Relaxed structures from a DFT study of these cases:
- Fe on In's site with added H near the interface of amorphous HfO2 on amorphous In2O3
- Fe on In's site near the interface of amorphous HfO2 on amorphous In2O3

They can include metastable forms and reference structures, such as a clean host or a free molecule. Learned potentials proposed many of the starting structures, and made any amorphous part.

A periodic cell (FeHHf40In51O158, charge +3, net moment 1 μB), relaxed in r2SCAN:
251
Lattice="11 0 0 0 11 0 0 0 26.2338" pbc="T T T"
O 10.893 9.488 0.043
Hf 7.727 8.196 0.23
Hf 5.489 5.47 0.253
O 9.522 7.2 0.324
O 5.848 9.502 0.264
O 10.961 4.547 0.445
In 1.809 5.634 0.546
In 9.787 0.203 0.603
O 1.104 0.793 0.556
O 3.853 6.48 0.634
O 7.725 0.891 0.722
O 2.708 3.656 0.989
O 2.736 9.572 1.22
In 0.755 2.807 1.254
In 5.763 0.363 1.398
In 4.41 8.33 1.463
O 3.802 1.256 1.597
O 8.644 9.42 1.71
O 9.912 1.952 1.847
O 6.557 7.408 1.825
In 10.623 8.41 1.939
In 7.957 2.872 2.011
O 5.59 4.654 2.054
O 1.434 7.249 2.136
In 2.152 0.169 2.476
O 6.129 2.048 2.645
In 4.217 3.075 2.679
O 1.076 5.1 2.862
O 8.278 4.729 3.013
O 0.215 10.233 3.105
O 1.389 2.055 3.212
O 5.614 10.176 3.244
In 6.549 5.931 3.417
In 7.421 9.069 3.36
O 4.262 7.552 3.456
In 10.135 5.422 3.611
O 9.911 7.525 3.751
In 10.332 1.442 3.867
In 2.466 6.491 3.871
O 8.297 1.982 4.087
O 3.517 4.512 4.154
O 2.671 10.607 4.524
In 6.371 0.943 4.561
O 4.367 1.993 4.638
O 10.473 3.504 4.632
In 1.596 3.652 4.63
O 7.091 7.52 4.678
In 4.242 9.107 4.901
O 7.859 10.365 4.967
In 0.798 9.64 5.078
O 6.448 4.933 5.337
O 2.253 8.095 5.326
In 8.341 3.583 5.478
O 1.326 5.601 5.585
O 10.717 0.532 5.69
O 9.241 5.53 5.707
In 8.94 7.571 5.73
In 4.806 3.698 5.801
In 3.213 0.905 6.149
O 6.736 2.369 6.212
O 5.089 10.7 6.207
O 1.838 2.596 6.414
O 10.328 8.955 6.486
O 4.652 7.942 6.71
In 8.982 10.653 6.653
In 6.086 6.354 6.905
In 10.814 4.965 7.024
In 2.672 6.748 7.018
O 4.259 5.232 7.201
O 9.655 3.146 7.391
O 7.487 7.922 7.368
In 0.35 1.621 7.53
O 4.228 2.37 7.461
O 1.896 10.931 7.618
In 6.035 1.432 7.902
In 5.713 9.392 7.931
O 7.419 10.809 8.134
O 1.629 5.045 8.156
O 10.237 6.552 8.25
O 10.14 0.137 8.396
In 2.986 3.603 8.557
O 7.287 5.304 8.571
O 1.742 7.75 8.55
In 0.393 9.291 8.559
O 4.731 0.055 9.052
In 8.456 7.118 9.054
In 8.671 3.504 9.32
O 1.493 2.197 9.363
O 5.508 7.974 9.498
In 2.651 0.38 9.63
O 6.654 2.518 9.582
O 9.586 8.873 9.705
In 0.834 6.085 9.762
O 10.387 4.432 9.973
In 8.682 10.855 9.992
In 6.022 4.66 10.126
O 4.067 4.214 10.191
H 3.654 7.437 10.264
O 1.357 9.981 10.423
O 9.292 1.87 10.639
In 5.56 0.849 10.884
O 2.995 7.13 10.908
O 6.662 9.941 10.873
In 0.312 2.901 11.089
O 7.801 7.409 11.079
Fe 6.094 8.161 11.117
O 3.587 1.188 11.353
O 7.693 4.392 11.391
O 1.595 4.702 11.519
O 0.34 7.14 11.469
O 5.606 6.282 11.554
In 9.642 8.318 11.825
In 1.877 8.625 11.894
In 3.607 5.349 11.962
O 9.024 10.321 12.039
O 6.77 1.195 12.456
In 8.258 2.68 12.462
O 0.923 1.589 12.751
In 7.442 5.996 12.776
O 10.191 3.681 12.882
In 0.104 5.523 12.92
O 5.967 8.555 12.919
In 3.002 2.266 13.069
O 4.491 3.72 13.116
O 9.322 6.832 13.346
O 0.223 9.035 13.291
In 7.2 10.278 13.253
O 3.226 9.069 13.414
In 10.392 10.938 13.477
O 3.604 6.213 13.914
O 9.25 1.588 14.034
O 1.617 3.907 14.183
O 7.247 3.515 14.261
O 6.259 6.095 14.49
O 3.682 0.991 14.572
Hf 0.135 2.644 14.595
Hf 4.564 7.974 14.573
O 8.865 9.43 14.616
In 2.281 10.394 14.745
O 0.614 6.341 14.792
Hf 5.402 4.175 14.879
O 6.914 0.332 15.132
O 0.551 0.536 15.163
Hf 10.414 8.01 15.163
Hf 2.375 5.497 15.462
O 6.293 8.483 15.539
Hf 7.981 2.159 15.668
O 9.701 3.595 15.692
O 1.216 8.81 15.689
O 3.584 3.865 15.894
O 3.871 9.706 16.037
Hf 4.933 0.579 16.197
O 9.042 6.465 16.15
O 3.452 7.145 16.231
O 5.915 2.546 16.279
Hf 7.064 6.843 16.441
Hf 8.067 9.997 16.493
O 9.188 0.738 16.606
O 0.943 2.481 16.583
O 5.752 5.263 16.72
O 9.921 9.033 16.925
Hf 9.364 4.743 17.291
Hf 2.39 8.534 17.315
Hf 0.149 0.825 17.415
O 1.809 5.077 17.372
O 8.071 3.19 17.521
O 6.29 10.753 17.485
O 3.635 1.125 17.597
Hf 2.601 3.133 17.648
O 7.502 8.349 17.698
O 1.427 10.34 17.932
Hf 6.291 3.95 18.075
O 0.804 7.466 18.105
O 7.651 5.61 18.286
O 4.429 3.404 18.558
O 10.633 4.485 18.759
O 8.56 10.245 18.826
O 1.512 1.674 18.943
O 10.086 1.57 19.028
Hf 10.169 8.617 18.953
Hf 6.59 9.66 19.13
O 3.223 9.014 19.167
Hf 1.267 5.827 19.341
Hf 2.936 0.133 19.379
O 5.826 7.856 19.502
O 2.143 3.887 19.628
O 3.21 6.22 19.641
O 9.065 7.267 19.878
O 4.972 10.736 19.895
Hf 0.238 2.948 20.121
O 6.134 4.484 20.118
Hf 7.154 6.422 20.243
Hf 8.958 0.574 20.413
O 10.569 9.985 20.353
Hf 4.091 3.682 20.523
O 7.219 1.803 20.573
O 0.49 7.513 20.596
Hf 4.04 7.66 20.569
O 3.675 1.706 20.784
O 7.2 10.244 21.056
O 0.31 4.953 21.168
O 2.002 10.716 21.219
O 9.595 2.491 21.328
O 8.456 5.15 21.297
Hf 5.633 0.782 21.513
O 5.486 6.629 21.603
Hf 7.478 3.487 21.823
Hf 9.912 6.559 21.845
Hf 0.889 9.122 21.813
O 1.108 2.485 21.977
O 3.206 4.719 22.007
O 7.828 7.586 22.009
O 5.389 2.861 22.145
O 2.787 8.039 22.108
O 9.298 0.141 22.377
O 10.03 8.536 22.679
O 4.287 10.925 22.733
Hf 2.495 1.063 22.809
Hf 8.053 9.564 22.893
Hf 1.323 4.454 23.007
O 0.631 6.462 23.222
Hf 10.251 1.774 23.261
O 6.509 4.755 23.252
Hf 6.551 6.772 23.429
O 6.803 0.301 23.528
O 8.238 2.768 23.502
Hf 4.473 4.367 23.598
O 0.819 0.551 23.742
O 6.19 8.803 23.675
O 3.024 2.797 23.824
O 9.172 6.291 23.929
O 1.183 8.999 23.893
O 10.781 3.643 24.012
O 4.625 6.374 24.116
Hf 2.659 7.287 24.066
O 2.493 5.212 24.525
Hf 5.051 10.296 24.531
Hf 10.477 7.862 24.723
O 8.611 9.047 24.83
O 3.137 0.384 24.875
O 9.388 1.129 25.015
O 3.561 8.879 24.977
Hf 7.445 1.758 25.075
In 9.398 4.7 25.299
O 4.965 3.843 25.51
O 6.886 6.584 25.531
O 5.491 1.123 25.573
Hf 1.823 10.038 25.613
O 1.286 7.333 25.657
In 3.561 2.2 25.866
O 7.844 3.581 26.169

A periodic cell (FeHHf40In51O158, charge +3, net moment 1 μB), relaxed in r2SCAN:
251
Lattice="11 0 0 0 11 0 0 0 26.2338" pbc="T T T"
O 10.877 9.481 0.036
Hf 7.708 8.143 0.217
Hf 5.527 5.494 0.298
O 9.511 7.179 0.327
O 5.832 9.488 0.276
O 10.944 4.54 0.467
In 1.808 5.613 0.533
In 9.783 0.2 0.605
O 1.079 0.787 0.558
O 3.838 6.45 0.597
O 7.722 0.871 0.724
O 2.695 3.639 0.99
O 2.698 9.568 1.207
In 0.745 2.796 1.258
In 5.752 0.355 1.398
In 4.36 8.307 1.413
O 3.793 1.248 1.598
O 6.46 7.237 1.667
O 8.629 9.378 1.695
O 9.899 1.946 1.86
In 10.643 8.401 1.918
In 7.942 2.873 2.015
O 5.574 4.618 2.08
O 1.466 7.255 2.117
In 2.138 0.168 2.469
O 6.122 2.033 2.644
In 4.202 3.066 2.688
O 1.088 5.105 2.865
O 8.255 4.73 3.028
O 0.207 10.233 3.104
O 1.387 2.056 3.219
O 5.629 10.202 3.268
In 6.51 5.946 3.414
O 4.257 7.569 3.43
In 7.464 9.182 3.37
In 10.131 5.412 3.565
O 10.008 7.521 3.75
In 10.322 1.456 3.882
In 2.46 6.508 3.878
O 8.287 2.012 4.093
O 3.515 4.528 4.166
O 7.149 7.563 4.537
O 2.69 10.616 4.519
In 6.37 0.98 4.577
O 10.475 3.512 4.632
In 1.593 3.67 4.63
O 4.374 2.02 4.652
In 4.261 9.117 4.887
O 7.891 10.425 4.993
In 0.815 9.655 5.075
O 2.264 8.108 5.347
O 6.426 5.009 5.373
In 8.324 3.624 5.466
O 1.331 5.625 5.596
O 10.718 0.537 5.696
O 9.243 5.544 5.664
In 8.966 7.582 5.665
In 4.805 3.736 5.813
In 3.233 0.918 6.15
O 6.733 2.415 6.224
O 5.125 10.725 6.208
O 1.856 2.613 6.414
O 10.386 8.941 6.504
O 4.648 7.962 6.694
In 9.005 10.617 6.689
In 10.777 5.022 7.002
In 6.067 6.382 7.009
In 2.659 6.762 7.038
O 4.225 5.245 7.239
O 7.558 7.96 7.202
O 9.669 3.184 7.407
In 0.353 1.652 7.511
O 4.234 2.392 7.474
O 1.917 10.934 7.603
In 6.05 1.455 7.91
In 5.742 9.407 7.916
O 1.565 5.063 8.158
O 7.456 10.832 8.204
O 10.111 6.547 8.31
O 10.187 0.145 8.391
In 2.96 3.64 8.531
O 7.297 5.271 8.569
In 0.421 9.276 8.562
O 1.819 7.728 8.686
O 4.742 0.064 9.029
In 8.265 7.246 9.075
In 8.671 3.57 9.315
O 5.973 7.802 9.253
O 1.484 2.224 9.353
In 2.655 0.408 9.605
O 6.658 2.532 9.597
In 0.686 6.076 9.742
O 9.587 8.89 9.698
H 3.705 8.093 9.954
In 8.785 10.926 9.995
O 10.364 4.445 10.083
In 6.008 4.636 10.111
O 4.032 4.254 10.177
O 1.31 10.053 10.402
O 9.311 1.917 10.632
In 5.533 0.833 10.882
O 3.906 8.296 10.883
O 6.388 9.825 10.977
In 0.322 2.882 11.106
Fe 5.855 8.116 11.085
O 7.714 7.514 11.16
O 3.573 1.218 11.336
O 7.647 4.439 11.433
O 1.637 4.803 11.486
O 5.508 6.261 11.493
O 0.548 7.232 11.462
In 9.699 8.312 11.785
In 1.99 8.764 11.867
In 3.627 5.306 11.998
O 8.959 10.291 12.008
O 6.824 1.139 12.385
In 8.248 2.708 12.46
O 0.946 1.6 12.752
In 7.407 6.125 12.757
O 10.215 3.695 12.885
In 0.157 5.537 12.914
O 5.918 8.418 13.017
In 3.005 2.247 13.088
O 4.492 3.711 13.136
In 7.113 10.18 13.206
O 9.398 6.826 13.286
O 0.225 9.06 13.277
O 3.208 9.156 13.472
In 10.272 10.876 13.548
O 3.531 6.299 13.854
O 9.253 1.597 14.016
O 1.634 3.911 14.156
O 7.23 3.404 14.267
O 6.297 6.001 14.501
O 3.678 0.994 14.6
Hf 0.139 2.638 14.573
Hf 4.528 8.021 14.584
O 8.836 9.388 14.586
O 0.604 6.305 14.824
In 2.239 10.423 14.799
Hf 5.437 4.115 14.902
O 6.894 0.281 15.105
Hf 10.419 7.977 15.145
O 0.505 0.532 15.163
Hf 2.384 5.486 15.465
O 6.28 8.445 15.586
Hf 7.983 2.101 15.678
O 9.699 3.554 15.693
O 1.21 8.784 15.682
O 3.589 3.855 15.891
O 9.021 6.43 16.127
O 3.858 9.69 16.054
Hf 4.931 0.553 16.209
O 3.444 7.115 16.246
O 5.92 2.497 16.313
Hf 7.048 6.8 16.454
Hf 8.043 9.94 16.475
O 9.179 0.678 16.591
O 0.962 2.463 16.565
O 5.752 5.21 16.734
O 9.907 8.996 16.895
Hf 9.362 4.714 17.277
Hf 2.37 8.505 17.317
Hf 0.141 0.82 17.408
O 1.799 5.056 17.363
O 8.079 3.155 17.522
O 6.293 10.717 17.483
O 3.635 1.106 17.608
Hf 2.601 3.122 17.649
O 7.534 8.308 17.716
O 1.421 10.336 17.9
Hf 6.3 3.905 18.094
O 0.779 7.446 18.095
O 7.651 5.575 18.289
O 4.428 3.383 18.565
O 10.627 4.461 18.75
O 8.557 10.226 18.823
O 1.503 1.662 18.939
Hf 10.132 8.594 18.932
O 10.075 1.557 19.02
Hf 6.591 9.636 19.131
O 3.194 9.009 19.164
Hf 1.25 5.81 19.335
Hf 2.927 0.12 19.378
O 5.812 7.835 19.474
O 2.14 3.874 19.628
O 3.188 6.221 19.618
O 9.055 7.242 19.882
O 4.966 10.706 19.899
Hf 0.232 2.931 20.12
O 6.133 4.456 20.125
Hf 7.146 6.4 20.234
O 10.565 9.959 20.331
Hf 8.958 0.554 20.411
Hf 4.089 3.657 20.531
O 7.215 1.785 20.57
O 0.479 7.485 20.584
Hf 4.024 7.653 20.55
O 3.671 1.683 20.784
O 7.201 10.227 21.055
O 0.298 4.926 21.164
O 1.984 10.71 21.222
O 9.594 2.467 21.33
O 8.449 5.13 21.292
Hf 5.631 0.761 21.515
O 5.471 6.615 21.566
Hf 7.467 3.472 21.825
Hf 9.91 6.534 21.838
Hf 0.879 9.098 21.794
O 1.103 2.463 21.979
O 3.204 4.703 22.004
O 7.815 7.569 22.007
O 2.782 8.04 22.093
O 5.385 2.833 22.151
O 9.306 0.118 22.375
O 10.023 8.515 22.667
O 4.279 10.914 22.737
Hf 2.493 1.052 22.812
Hf 8.051 9.546 22.892
Hf 1.326 4.439 23.002
O 6.488 4.751 23.226
O 0.665 6.457 23.188
Hf 10.251 1.76 23.263
Hf 6.502 6.775 23.397
O 6.801 0.294 23.526
O 8.241 2.769 23.509
Hf 4.466 4.362 23.613
O 6.171 8.805 23.662
O 0.825 0.548 23.776
O 3.024 2.788 23.822
O 9.23 6.261 23.921
O 1.166 8.994 23.882
O 10.792 3.623 24.021
O 4.587 6.388 24.062
Hf 2.637 7.277 24.052
O 2.485 5.196 24.527
Hf 5.041 10.291 24.535
Hf 10.468 7.846 24.713
O 8.593 9.01 24.82
O 3.143 0.389 24.885
O 9.381 1.111 25.012
O 3.538 8.878 24.977
Hf 7.444 1.746 25.075
In 9.399 4.68 25.296
O 4.972 3.866 25.525
O 6.904 6.547 25.452
O 5.492 1.119 25.575
O 1.261 7.307 25.647
Hf 1.799 10.054 25.584
In 3.575 2.212 25.866
O 7.845 3.568 26.176

A periodic cell (FeHHf40In51O158, charge +3, net moment 1 μB), relaxed in r2SCAN:
251
Lattice="11 0 0 0 11 0 0 0 26.2338" pbc="T T T"
O 10.872 9.469 0.026
Hf 7.712 8.141 0.207
Hf 5.54 5.465 0.308
O 9.514 7.162 0.312
O 5.832 9.473 0.265
O 10.963 4.544 0.462
In 1.824 5.621 0.52
In 9.786 0.192 0.597
O 1.083 0.772 0.556
O 3.863 6.436 0.608
O 7.722 0.868 0.721
O 2.707 3.634 0.985
In 0.756 2.791 1.248
O 2.711 9.554 1.195
In 5.759 0.336 1.394
In 4.374 8.297 1.427
O 3.802 1.233 1.593
O 6.492 7.246 1.696
O 8.631 9.371 1.686
O 9.908 1.942 1.844
In 10.641 8.387 1.912
In 7.948 2.858 2.014
O 5.593 4.599 2.089
O 1.466 7.243 2.121
In 2.146 0.149 2.459
O 6.128 2.015 2.642
In 4.209 3.046 2.685
O 1.093 5.097 2.866
O 8.273 4.716 3.018
O 0.214 10.217 3.095
O 1.399 2.045 3.207
O 5.642 10.174 3.261
In 6.534 5.921 3.423
O 4.266 7.554 3.441
In 7.467 9.124 3.361
In 10.139 5.411 3.575
O 9.97 7.52 3.743
In 10.338 1.441 3.863
In 2.471 6.492 3.881
O 8.301 1.986 4.085
O 3.527 4.5 4.16
O 2.697 10.595 4.514
In 6.388 0.947 4.565
O 10.479 3.496 4.622
In 1.597 3.661 4.62
O 7.13 7.537 4.578
O 4.395 1.982 4.65
In 4.276 9.093 4.907
O 7.891 10.386 4.982
In 0.819 9.634 5.063
O 6.451 4.952 5.369
O 2.28 8.097 5.351
In 8.346 3.593 5.468
O 1.338 5.617 5.588
O 10.731 0.53 5.683
O 9.253 5.531 5.665
In 8.953 7.568 5.698
In 4.818 3.692 5.806
In 3.243 0.894 6.143
O 6.762 2.361 6.226
O 5.127 10.683 6.231
O 1.885 2.6 6.391
O 10.374 8.938 6.488
O 4.66 7.916 6.732
In 9.01 10.62 6.667
In 10.796 5.034 7.008
In 6.091 6.319 7.005
In 2.685 6.762 7.049
O 4.237 5.208 7.208
O 7.532 7.918 7.249
O 9.698 3.18 7.396
In 0.378 1.663 7.489
O 4.247 2.357 7.488
O 1.919 10.937 7.609
In 6.054 1.392 7.897
In 5.729 9.333 7.974
O 1.596 5.074 8.15
O 7.465 10.777 8.218
O 10.092 6.539 8.312
O 10.204 0.156 8.361
In 3.012 3.668 8.532
O 7.308 5.228 8.571
O 1.761 7.742 8.629
In 0.432 9.307 8.55
O 4.744 0.003 9.038
In 8.27 7.226 9.128
O 1.522 2.247 9.336
In 8.724 3.575 9.305
O 6.031 7.746 9.358
In 2.668 0.432 9.594
O 6.671 2.45 9.598
In 0.725 6.122 9.721
O 9.61 8.9 9.694
O 10.44 4.466 10.035
In 8.816 10.935 9.955
In 6.046 4.535 10.125
O 4.056 4.354 10.161
O 1.365 10.053 10.43
O 9.395 1.904 10.602
In 5.544 0.778 10.871
In 0.384 2.948 11.075
O 6.264 9.729 11.088
O 3.911 7.67 11.189
Fe 5.824 7.952 11.155
O 3.595 1.225 11.334
O 7.804 4.346 11.301
O 7.796 7.52 11.253
O 1.73 4.838 11.52
O 0.603 7.258 11.451
O 5.771 6.11 11.623
In 9.769 8.328 11.787
In 2.153 8.684 11.766
In 3.714 5.54 11.96
O 9.013 10.318 11.977
O 6.876 1.101 12.328
In 8.295 2.648 12.407
O 0.965 1.63 12.701
In 7.681 5.938 12.722
O 10.246 3.722 12.86
In 0.267 5.543 12.924
H 4.907 9.093 12.854
In 3.041 2.323 13.065
O 4.495 3.783 13.059
In 10.511 0.052 13.248
O 5.686 8.58 13.169
In 7.221 10.21 13.209
O 9.538 6.814 13.293
O 0.2 9.112 13.295
O 3.185 9.123 13.522
O 9.273 1.581 13.972
O 7.167 3.401 14.137
O 1.627 3.916 14.185
O 3.893 6.13 14.151
O 6.72 5.962 14.537
O 3.665 1.009 14.564
Hf 0.114 2.67 14.591
O 8.658 9.242 14.609
Hf 5.413 4.284 14.806
O 0.745 6.415 14.763
In 2.221 10.452 14.809
Hf 4.382 8.061 14.927
O 6.876 0.33 15.082
O 0.493 0.572 15.105
Hf 10.443 8.045 15.102
Hf 2.397 5.464 15.53
Hf 7.941 2.19 15.603
O 9.661 3.624 15.632
O 1.221 8.82 15.695
O 6.128 8.366 15.789
O 3.591 3.841 15.909
O 3.803 9.751 16.109
Hf 4.91 0.646 16.191
O 9.214 6.506 16.215
O 5.898 2.584 16.251
Hf 7.164 6.805 16.427
O 3.297 7.145 16.416
Hf 8.058 10.053 16.443
O 9.132 0.797 16.555
O 0.885 2.474 16.586
O 5.707 5.341 16.683
O 10.002 9.29 16.821
Hf 9.396 4.731 17.284
Hf 0.081 0.802 17.39
O 1.723 5.044 17.376
Hf 2.197 8.531 17.437
O 6.236 10.695 17.427
O 8.035 3.222 17.459
O 3.633 1.167 17.61
Hf 2.564 3.121 17.666
O 7.787 8.356 17.72
O 1.458 10.411 17.887
Hf 6.246 3.984 18.01
O 7.652 5.614 18.23
O 0.617 7.477 18.151
O 4.399 3.441 18.551
O 10.597 4.444 18.796
Hf 9.87 8.614 18.787
O 8.475 10.358 18.781
O 1.486 1.681 18.938
O 10.067 1.548 19.025
Hf 6.552 9.666 19.101
O 3.146 9.044 19.214
Hf 2.909 0.152 19.383
Hf 1.195 5.815 19.395
O 5.827 7.834 19.389
O 2.126 3.887 19.649
O 3.133 6.27 19.584
O 9.05 7.188 19.895
O 4.959 10.726 19.88
Hf 0.226 2.917 20.138
O 6.135 4.462 20.079
Hf 7.138 6.393 20.224
O 10.479 9.86 20.24
Hf 8.936 0.567 20.414
Hf 4.086 3.659 20.526
Hf 4.021 7.662 20.527
O 7.203 1.774 20.583
O 0.519 7.381 20.69
O 3.659 1.69 20.778
O 7.184 10.209 21.037
O 0.278 4.882 21.202
O 1.916 10.733 21.204
O 9.579 2.455 21.335
O 8.429 5.115 21.287
Hf 5.62 0.757 21.521
O 5.475 6.636 21.532
Hf 0.836 9.077 21.736
Hf 7.456 3.464 21.822
Hf 9.898 6.508 21.849
O 1.086 2.442 21.998
O 3.196 4.704 22
O 7.806 7.561 22.001
O 5.375 2.834 22.14
O 2.788 8.042 22.072
O 9.326 0.088 22.361
O 10.014 8.494 22.655
O 4.256 10.897 22.721
Hf 2.468 1.031 22.821
Hf 8.046 9.53 22.875
Hf 1.318 4.413 23.029
O 6.471 4.75 23.213
O 0.633 6.414 23.25
Hf 10.239 1.746 23.27
Hf 6.501 6.768 23.394
O 6.785 0.294 23.499
O 8.228 2.76 23.506
Hf 4.453 4.361 23.612
O 6.171 8.799 23.653
O 0.814 0.548 23.814
O 3.008 2.781 23.82
O 1.157 8.987 23.843
O 9.192 6.252 23.921
O 10.78 3.601 24.042
O 4.577 6.39 24.025
Hf 2.633 7.278 24.021
O 2.496 5.192 24.535
Hf 5.033 10.279 24.523
Hf 10.474 7.831 24.7
O 8.592 8.999 24.806
O 3.14 0.374 24.881
O 3.536 8.87 24.949
O 9.359 1.087 25.003
Hf 7.433 1.744 25.074
In 9.401 4.687 25.31
O 4.976 3.854 25.52
O 6.882 6.549 25.458
O 5.489 1.104 25.569
O 1.286 7.339 25.647
Hf 1.793 10.028 25.569
In 3.573 2.196 25.863
O 7.841 3.567 26.175

A periodic cell (FeHHf40In51O158, charge +3, net moment 1 μB), relaxed in r2SCAN:
251
Lattice="11 0 0 0 11 0 0 0 26.2338" pbc="T T T"
O 10.877 9.482 0.045
Hf 7.705 8.167 0.214
Hf 5.531 5.487 0.302
O 9.508 7.18 0.314
O 5.837 9.49 0.27
O 10.959 4.542 0.453
In 1.817 5.619 0.514
In 9.786 0.205 0.599
O 1.08 0.784 0.566
O 3.853 6.457 0.61
O 7.722 0.88 0.723
O 2.697 3.642 0.993
O 2.716 9.559 1.218
In 0.746 2.803 1.271
In 5.753 0.35 1.398
In 4.384 8.309 1.447
O 3.789 1.241 1.598
O 6.486 7.27 1.714
O 8.625 9.375 1.703
O 9.902 1.944 1.864
In 10.627 8.383 1.925
In 7.941 2.857 2.019
O 5.574 4.612 2.083
O 1.434 7.202 2.127
In 2.139 0.152 2.479
O 6.117 2.023 2.654
In 4.198 3.053 2.689
O 1.068 5.062 2.877
O 8.261 4.712 3.026
O 0.207 10.204 3.105
O 1.381 2.034 3.225
O 5.617 10.164 3.248
In 6.524 5.917 3.424
In 7.443 9.115 3.368
O 4.247 7.542 3.451
In 10.126 5.395 3.603
O 9.965 7.505 3.759
In 10.318 1.428 3.883
In 2.452 6.471 3.881
O 8.281 1.972 4.096
O 3.504 4.496 4.168
O 2.669 10.574 4.525
In 6.356 0.934 4.571
O 4.348 1.976 4.648
O 10.463 3.482 4.648
In 1.585 3.634 4.644
O 7.117 7.526 4.594
In 4.243 9.078 4.913
O 7.867 10.373 4.986
In 0.795 9.611 5.077
O 6.424 4.944 5.36
O 2.256 8.068 5.361
In 8.314 3.574 5.478
O 1.307 5.59 5.594
O 10.711 0.5 5.694
O 9.225 5.51 5.689
In 8.946 7.55 5.701
In 4.793 3.68 5.811
In 3.198 0.878 6.151
O 6.704 2.368 6.218
O 5.09 10.681 6.205
O 1.824 2.568 6.422
O 10.36 8.911 6.509
O 4.648 7.916 6.737
In 8.992 10.601 6.677
In 10.773 4.947 7.013
In 6.065 6.317 6.977
In 2.641 6.713 7.044
O 4.22 5.201 7.211
O 7.52 7.894 7.274
O 9.629 3.12 7.388
In 0.332 1.596 7.535
O 4.204 2.339 7.48
O 1.885 10.892 7.619
In 6.011 1.389 7.892
In 5.73 9.356 7.932
O 7.417 10.783 8.142
O 1.572 5.024 8.154
O 10.156 6.516 8.279
O 10.138 0.104 8.409
In 2.958 3.6 8.553
O 7.277 5.251 8.576
In 0.404 9.252 8.587
O 1.799 7.688 8.684
O 4.717 10.983 9.04
In 8.343 7.148 9.07
In 8.644 3.469 9.311
O 1.479 2.185 9.359
O 5.894 7.81 9.385
In 2.647 0.374 9.619
O 6.621 2.473 9.581
O 9.575 8.842 9.708
In 0.691 6.019 9.759
O 10.366 4.363 9.981
In 8.672 10.825 10.008
In 6.006 4.593 10.136
H 3.132 7.576 10.065
O 4.021 4.315 10.155
O 1.328 10.005 10.424
O 9.281 1.839 10.632
In 5.559 0.791 10.871
O 6.627 9.9 10.895
O 3.4 7.548 11.009
In 0.311 2.868 11.1
Fe 6.037 8.062 11.114
O 7.808 7.42 11.158
O 3.603 1.235 11.306
O 7.703 4.351 11.367
O 1.616 4.772 11.481
O 0.423 7.168 11.467
O 5.646 6.214 11.558
In 9.673 8.301 11.829
In 3.607 5.489 11.913
In 1.89 8.699 11.932
O 9.01 10.299 12.051
In 8.258 2.644 12.445
O 6.755 1.172 12.45
O 0.98 1.633 12.765
In 7.496 5.949 12.773
O 10.199 3.693 12.864
In 0.165 5.525 12.947
O 5.879 8.513 12.899
In 3.038 2.316 13.03
O 4.47 3.817 13.098
In 7.146 10.229 13.217
O 9.377 6.802 13.341
O 0.206 9.031 13.306
O 3.212 9.209 13.446
In 10.301 10.885 13.575
O 3.546 6.336 13.869
O 9.262 1.608 14.029
O 7.245 3.482 14.232
O 1.594 3.984 14.172
O 6.311 6.053 14.478
O 3.695 1.067 14.576
Hf 0.144 2.667 14.574
Hf 4.51 8.064 14.572
O 8.846 9.419 14.611
O 0.619 6.363 14.837
In 2.27 10.49 14.782
Hf 5.421 4.176 14.861
O 6.913 0.33 15.113
O 0.521 0.567 15.17
Hf 10.422 8.006 15.178
Hf 2.395 5.532 15.46
O 6.281 8.496 15.502
Hf 7.985 2.163 15.665
O 9.697 3.603 15.682
O 1.212 8.858 15.687
O 3.588 3.895 15.876
O 3.866 9.749 16.041
O 9.028 6.477 16.142
Hf 4.938 0.614 16.195
O 3.454 7.182 16.238
O 5.92 2.56 16.277
Hf 7.044 6.854 16.414
Hf 8.05 10.003 16.486
O 9.183 0.74 16.598
O 0.954 2.505 16.566
O 5.74 5.273 16.708
O 9.904 9.037 16.924
Hf 9.357 4.759 17.277
Hf 2.374 8.562 17.312
Hf 0.141 0.861 17.417
O 1.818 5.104 17.366
O 8.068 3.205 17.512
O 6.293 10.785 17.483
O 3.63 1.149 17.593
Hf 2.6 3.163 17.641
O 7.47 8.367 17.676
O 1.41 10.372 17.93
Hf 6.288 3.966 18.068
O 0.795 7.487 18.091
O 7.641 5.626 18.273
O 4.426 3.424 18.554
O 10.631 4.504 18.743
O 8.555 10.254 18.825
O 1.504 1.705 18.936
O 10.073 1.595 19.025
Hf 10.164 8.639 18.951
Hf 6.583 9.682 19.125
O 3.211 9.048 19.158
Hf 1.26 5.848 19.33
Hf 2.93 0.162 19.377
O 5.819 7.882 19.492
O 2.141 3.912 19.624
O 3.197 6.251 19.63
O 9.053 7.29 19.868
O 4.966 10.755 19.894
Hf 0.231 2.972 20.119
O 6.133 4.494 20.111
Hf 7.147 6.438 20.226
Hf 8.953 0.588 20.415
O 10.563 10.009 20.353
Hf 4.09 3.699 20.523
O 7.214 1.818 20.576
O 0.48 7.535 20.582
Hf 4.029 7.691 20.554
O 3.67 1.725 20.78
O 7.195 10.26 21.055
O 0.299 4.968 21.159
O 1.993 10.74 21.216
O 9.592 2.506 21.33
O 8.449 5.167 21.284
Hf 5.628 0.799 21.515
O 5.472 6.641 21.567
Hf 7.47 3.506 21.822
Hf 9.906 6.573 21.836
Hf 0.882 9.141 21.808
O 1.104 2.504 21.974
O 3.2 4.728 22.007
O 7.817 7.598 22.005
O 5.384 2.872 22.144
O 2.781 8.074 22.094
O 9.289 0.156 22.38
O 10.022 8.549 22.672
O 4.279 10.947 22.737
Hf 2.487 1.081 22.809
Hf 8.046 9.575 22.892
Hf 1.318 4.469 22.998
O 6.492 4.776 23.231
O 0.657 6.488 23.191
Hf 10.244 1.794 23.261
Hf 6.505 6.796 23.397
O 6.797 0.317 23.533
O 8.228 2.788 23.506
Hf 4.465 4.382 23.609
O 0.811 0.572 23.743
O 6.171 8.827 23.659
O 3.027 2.807 23.827
O 9.218 6.288 23.917
O 1.169 9.019 23.89
O 10.779 3.659 24.011
Hf 2.64 7.301 24.047
O 4.585 6.407 24.055
O 2.48 5.218 24.527
Hf 5.037 10.309 24.531
Hf 10.47 7.867 24.713
O 8.594 9.037 24.825
O 3.127 0.397 24.885
O 9.383 1.143 25.017
O 3.546 8.891 24.972
Hf 7.442 1.766 25.076
In 9.395 4.713 25.308
O 4.969 3.877 25.521
O 6.889 6.57 25.467
O 5.487 1.131 25.582
Hf 1.811 10.046 25.611
O 1.273 7.335 25.65
In 3.571 2.216 25.867
O 7.839 3.589 26.182
